Computed values

4H-stannic sulfide was studied in r2SCAN + spin-orbit coupling, where its valence spin splitting equals 1 meV and its conduction spin splitting equals 0.00 meV.
Cs2Ge2Se5 (C2/c) was studied in r2SCAN+rVV10, where its electron density of states mass equals 0.47 m_e, its effective density of conduction states at 300 K equals 8.2e+18 per cm³, its distance to the next conduction band equals 0.07 eV, its hole mass equals 4.1 m_e, its hole density of states mass equals 5.5 m_e and its effective density of valence states at 300 K equals 3.3e+20 per cm³.
MgAsSe3 (R-3) was studied in r2SCAN+rVV10, where its nearest neighbours (As–Se) equals 2.31 Å and its nearest neighbours (Mg–Se) equals 2.76 Å.
Within r2SCAN+rVV10, trigonal cesium uranium tantalum sulfide (CsUTaS6) (P312) is found to have a volume of 31.6 Å³/atom.